DFT results

zinc-blende InAs (space group F-43m) by PBEsol, Reuss's bound at 300 K, on the crystal relaxed again in that => bulk modulus K 54 GPa; vs measured: bulk modulus 60 GPa (zincblende)
RbBO2 (space group R-3c) by vdW-DF3-opt2 => lattice parameter along the a axis 13.188 Å, lattice constant c 7.550 Å; vs measured: a = 13.21, c = 7.78 Å